Computed values

We ran PET-MAD-S 1.6 (machine-learned potential) on cubic francium cesium lead fluoride (FrCsPb2F6) in Fm-3m (-2.4% (111) biaxial strain, out-of-plane dimension fixed) and found that its strain energy Es is 8.517 meV/atom and its average in-plane stress (tensile positive) is -2.619 GPa.